Task: estimate the HSE06-D3(BJ) on r2SCAN+rVV10 geometries result for a bilayer of SnSSe (Se-Sn-S from the bottom) on ZrS2 in AbC AbC stacking (sites lettered from the bottom, anions in capitals, strained to a common lattice) (remark: not checked against measurements).
Answer: change in electrostatic potential from the bottom vacuum to the top vacuum -313.6 mV